First-principles data

Task: estimate the PBEsol+DMFT result for the (110) tetragonal CoPtNi₂ surface in P4mm, #99 (3.7 Å film).
Answer: maximum dynamically screened moment of a d shell in the paramagnetic state 1.750 μB and highest instantaneous on-site magnetic moment of the d electrons 1.942 μB

Q: What does PBEsol+D3(BJ) give for a neutral In vacancy (site 4 of 4) in In6P2As3Sb in Pmm2 (24-atom cell, from the pure elements) (remark: doubtful: it includes the strain energy of another functional's geometry)?
A: The E_f is 2.9 eV.

Q: What does PBEsol give for tetragonal Ti₂NbZn₃ in P4/mmm, #123?
A: The electronic density of states near the Fermi level (within about 0.2 eV) is 0.938 states/eV per atom, the G_Hill is 53.04 GPa, the aggregate Young's modulus Y (VRH) is 140.7 GPa, the elastic stiffness coefficient c11 is 164.6 GPa, the elastic stiffness coefficient c12 is 124.8 GPa and the elastic stiffness coefficient c13 is 115.8 GPa.

Q: What does HSE06 give for a neutral iron vacancy defect (v_Fe) in cubic K₂FeO₆I in Fm-3m, #225 (40-atom cell) (remark: not the ground state)?
A: The theoretical HOMO-LUMO energy gap ΔE_HL is 0.410 eV, the net spin magnetization integrated over the cell is 18 μB and the highest spin moment of any atom is 4.200 μB.

Q: What does HSE06 give for the (110) surface of Co4CuAl5 in P4/mmm (8.0 Å film)?
A: The workfunction is 4.7 eV.

Task: estimate the HSE06 result for a sheet of HfZrS4.
Answer: VBM depth below vacuum 7.1 eV

Task: estimate the r2SCAN+SOC result for the (100) tetragonal SrCo₂Ga₂ surface in I4/mmm, #139 (4.1 Å film).
Answer: magnetic moment per atom 0.6 μB per atom

Task: estimate the PBEsol result for monoclinic Ag₆Cu₃AlIn₂ in C2/m, #12.
Answer: electronic density of states near the Fermi level (within about 0.4 eV) 0.303 states/eV per atom, highest Γ-point phonon frequency of the simulation cell 256.5 cm^-1 and ΔE_mix vs. P4/mmm Ag₂CuAl and P4/mmm Ag₂CuIn 4.778 meV/atom

Task: estimate the HSE06 result for a film, in (110) orientation, of MnBiO₄ (about 8 Å thick (on the ordered crystal's own axes), with S for the outermost O).
Answer: workfunction 6.2 eV

Q: What does r2SCAN give for orthorhombic Ba₂Cu₄GeSb₃ in C222, #21?
A: The cell parameter a is 6.500 Å, the b-axis lattice constant is 6.501 Å and the lattice parameter c is 10.73 Å.

Q: What does r2SCAN give for cubic KVCl₆ in F-43m, #216 (remark: doubtful)?
A: The electron effective mass m* is 1.93 m_e.

Task: estimate the LDA result for the (010) orthorhombic TiSiGe surface in Fdd2, #43 (8.6 Å film).
Answer: workfunction 4.0 eV

Q: What does HISS give for Hf substituting for Nb in NbW2Ge2Si4 in Fmm2 (1 in 4)?
A: The electronic density of states near the Fermi level (within about 0.4 eV) is 0.162 states/eV per atom.

Task: estimate the EAM (force field) result for the (10-10) hexagonal Zr₃PtCu₂Al₃ surface in P-62m, #189 (5.7 Å film).
Answer: specific surface energy 1.9 J/m^2

Q: What does r2SCAN+D3(BJ)-ATM give for Ir substituting for Al in chalcopyrite AgAlS2 in I-42d (1 in 8)?
A: The net spin magnetization integrated over the cell is 2 μB and the highest spin moment of any atom is 0.955 μB.

Task: estimate the r2SCAN result for the (100) monoclinic K₂HOBr surface in P2₁/m, #11 (19.0 Å film).
Answer: electron affinity (EA) 0.6 eV

Q: What does r2SCAN give for the (10-10) hexagonal Ti₂Ge surface in P-62m, #189 (11.9 Å film)?
A: The specific surface energy is 2.3 J/m^2.

Task: estimate the HSE06+D3(BJ) result for zirconium-site tin (Sn_Zr) (site 1 of 3) in trigonal Zr₃SSe₅ in P3m1, #156 (1 in 12) (remark: doubtful: it includes the strain energy of another functional's geometry).
Answer: energy of substitution 4.1 eV

Task: estimate the HSE06 result for an ultrathin sheet of TaMoSe₃Te.
Answer: theoretical maximum bandgap in the neighbourhood of the Fermi energy 1.009 eV and theoretical HOMO-LUMO energy gap ΔE_HL 0.533 eV

Task: estimate the PBEsol result for NbMo2 in Fd-3m.
Answer: atomic volume 17 Å³ per atom

Q: What does HSE06 give for the (110) surface of Ga2GeSe in I-42d (8.1 Å film)?
A: The specific surface energy is 0.6 J/m^2.

Task: estimate the LDA result for ZrVS2Se2 in P-3m1.
Answer: electronic density of states near the Fermi level (within about 0.4 eV) 0.448 states/eV per atom, spin polarization near E_F 57.27 % and highest spin moment of any atom 1.338 μB

Q: What does r2SCAN give for rhombohedral ordered Hf₀.₅Ti₀.₅C in R3m, #160?
A: The cell parameter a is 3.182 Å and the lattice parameter c is 62.05 Å.

Q: What does MS0 give for the (001) monoclinic CsAuSe₂S surface in C2/c, #15 (14.1 Å film)?
A: The VBM depth below vacuum is 5.1 eV.

Task: estimate the HISS result for the (010) surface of Y2ScRh3 in Cmmm (14.1 Å film).
Answer: workfunction 3.4 eV

Task: estimate the PBEsol result for the (010) surface of RuIrCo4 in Amm2 (3.9 Å film).
Answer: electronic density of states near the Fermi level (within about 0.2 eV) 1.347 states/eV per atom, spin polarization near E_F -39.17 % and highest spin moment of any atom 1.875 μB

Task: estimate the PBEsol+DMFT result for a neutral Co-on-Mn antisite in MnRhCoZn in F-43m (32-atom cell).
Answer: maximum dynamically screened moment of a d shell in the paramagnetic state 3.616 μB and highest instantaneous on-site magnetic moment of the d electrons 3.768 μB

Task: estimate the r2SCAN result for the (100) tetragonal BaCoRhGe₂ surface in I-4m2, #119 (8.1 Å film).
Answer: electronic density of states near the Fermi level (within about 0.2 eV) 0.590 states/eV per atom

Q: What does r2SCAN give for a neutral tantalum vacancy defect (v_Ta) (site 1 of 2) in orthorhombic HfTa₂NbC₄ in Pmm2, #25 (32-atom cell)?
A: The average outward relaxation of the first-neighbor shell around the defect is 0.056 Å and the largest host-atom relaxation distance is 0.065 Å.

Task: estimate the DD-RSH-CAM result for α-strontium metasilicate.
Answer: theoretical maximum bandgap in the neighbourhood of the Fermi energy 8.993 eV and theoretical HOMO-LUMO energy gap ΔE_HL 8.993 eV

Q: What does SevenNet-0 (machine-learned potential) give for the (101) surface of BaCaPb in P4/nmm (13.3 Å film)?
A: The specific surface energy is 0.5 J/m^2.

Q: What does PBEsol give for Cd8O2Se5S in P1 (remark: doubtful: the gap is so narrow that the bands may be inverted)?
A: The electron effective mass m* is 0.04 m_e.